* MgYRh (space group Pnma), (001) surface, 12.7 Å film: r²SCAN D(E) averaged from about 0.2 eV below to about 0.2 eV above EF 0.512 states/eV per atom
* Sc4Sr2SO7 (space group C2/m, No. 12): r²SCAN hole conductivity effective mass (directional harmonic mean) 0.564 mₑ, mixing enthalpy with respect to Cmcm SrSc2O4 and Cmcm SrSc2S4 30.87 meV atom⁻¹
* Nb3TeCl7 (space group P-3m1, No. 164), ultrathin sheet, number of layers: 2: r2SCAN+D3(BJ) mean NN distance 2.501 Å, distance between the outermost atomic planes 9.745 Å, average layer-to-layer distance 6.613 Å
* Ca2IrB (space group R3m), Al substituting for B, 1 in 13: r2SCAN+SOC D(E) averaged from about 0.4 eV below to about 0.4 eV above EF 0.550 states/eV per atom
* ZnPt2Sc (space group I-4m2, No. 119): SCAN+rVV10 (remark: doubtful: it includes the strain energy of another functional's geometry) formation energy per atom -1.04 eV atom⁻¹
* TlPd2Se3 (space group P-3m1, No. 164), iridium replacing palladium (6-fold site), substitution level 1/12: r²SCAN average distance from the dopant site to its 6 nearest neighbors 2.506 Å
* ordered Hf0.2Ti0.8C (space group I4/mmm, No. 139), (110) slab, 4.4 Å thin film: PBEsol E_surf 1.98 J/m²
* HgZnV6N (space group I4/mmm, No. 139): PBEsol formation energy per atom -0.31 eV atom⁻¹
* ordered Sr3As0.5P0.5Sb (space group Pmm2, No. 25): HLE17 hole conductivity effective mass (directional harmonic mean) 0.970 mₑ
* In2BaTe4 (space group I422, No. 97), neutral tellurium antisite on the indium site, relative to the pure elements, supercell of 28 atoms: PBEsol defect formation energy 2.18 eV
* CrMo4W4 (space group Fmmm, No. 69), (010) slab, 18.7 Å thin film: HSE06 workfunction 4.32 eV
* AuNb3 (space group P4/mmm, No. 123), (110) slab, 4.8 Å thin film: HISS (remark: doubtful: it includes the strain energy of another functional's geometry) E_surf 2.06 J/m²
* ordered Hf0.75Zr0.25Se1.75Te0.25 (space group P3m1, No. 156), neutral vacant hafnium site (site 2 of 3), relative to the pure elements, supercell of 36 atoms: MACE-MPA-0 (machine-learned potential) (remark: doubtful: it includes the strain energy of another functional's geometry) defect formation energy 7.02 eV
* ordered GaTe0.25Se0.75 (space group Pmn21, No. 31), bromine replacing tellurium, substitution level 1/4: HSE06+D3(BJ) calculated HOMO-LUMO gap 0.000 eV
* zinc silicate (space group I-42d, No. 122), silver replacing silicon, substitution level 1/8: LDA (remark: doubtful: it includes the strain energy of another functional's geometry) substitution energy 12.20 eV
* MnMg3N3 (space group Cmcm, No. 63), neutral vacant magnesium site (5-fold site), periodic cell with 28 atoms: r2SCAN+rVV10 total magnetization of the cell 2 μB, largest atomic spin magnetic moment 1.780 μB
* BaAgZn2 (space group R-3m): PBEsol formation energy per atom -0.18 eV atom⁻¹
* Co3RhIr2 (space group P3m1, No. 156), (11-20) slab, 7.9 Å thin film: SOGGA D(E) averaged from about 0.2 eV below to about 0.2 eV above EF 1.308 states/eV per atom, spin polarization near EF -24.76 %, largest atomic spin magnetic moment 1.879 μB
* Sn4ZnRu (space group I4/mcm, No. 140): vdW-DF3-opt2 (remark: doubtful) D(E) averaged from about 0.4 eV below to about 0.4 eV above EF 0.322 states/eV per atom
* Ca2Hf2Ge2O9Cl (space group P1), far pair: HSE06 calculated largest Eg near the Fermi energy 3.228 eV, calculated HOMO-LUMO gap 3.228 eV
* Ag6SnSb (space group P-6m2): PBEsol B0 100 GPa
* Cs2GeCl5Br (space group I4mm): PBEsol me* 0.56 mₑ
* Rh2O3(II)-type alumina, cobalt replacing aluminum, substitution level 1/16: r2SCAN+rVV10 calculated HOMO-LUMO gap 2.655 eV
* Pd14VMg (space group P4/mmm, No. 123), copper replacing palladium (site 1 of 5), substitution level 1/28: r²SCAN substitution energy 0.02 eV
* Ga2InTe3 (space group Cm, No. 8), ultrathin sheet, 1 ML: HSE06+D3(BJ) (remark: doubtful: it includes the strain energy of another functional's geometry) formation energy per atom -0.25 eV atom⁻¹
* MgLaZn (space group P31m), Li substituting for Zn (next to 6 La and 3 Mg), 1 in 9: PBEsol D(E) averaged from about 0.4 eV below to about 0.4 eV above EF 0.839 states/eV per atom
* CaYPd4Al2 (space group P-6m2), (11-20) surface, 4.3 Å film: r2SCAN+D3(BJ) E_surf 1.50 J/m²
* In6NSb2PAs2 (space group Cm, No. 8): PET-MAD-S 1.6 (machine-learned potential) arithmetic mean of the Voigt and Reuss shear moduli 22.89 GPa, Young's modulus E in the Hill approximation 60.56 GPa, highest Gamma-point phonon wavenumber of the calculated cell 463.9 cm^-1, mixing enthalpy with respect to Cm In6NP3As2 and Cm In6NSb3As2 8.053 meV atom⁻¹, Poisson's ratio (Voigt–Reuss–Hill average) 0.323, empirical-model Hv 3.456 GPa
* AlCoFe2 (space group F-43m, No. 216): optB88-vdW D(E) averaged from about 0.2 eV below to about 0.2 eV above EF 0.769 states/eV per atom, average electron speed at the Fermi level 2.258 10⁵ m/s, spin polarization near EF -26.44 %, largest atomic spin magnetic moment 2.486 μB
* AlAuMgCa (space group C2/m, No. 12), (110) slab, 8.1 Å thin film: PBEsol D(E) averaged from about 0.2 eV below to about 0.2 eV above EF 0.713 states/eV per atom
* GaBAl3N5 (space group Cm): DD-RSH-CAM calculated band gap 5.14 eV
* ordered Cd0.5Hg0.5Se0.75Te0.25 (space group R3m, No. 160), antimony replacing tellurium, substitution level 1/4: HSE06 (remark: doubtful) total magnetization of the cell 0.014 μB, largest atomic spin magnetic moment 0.008 μB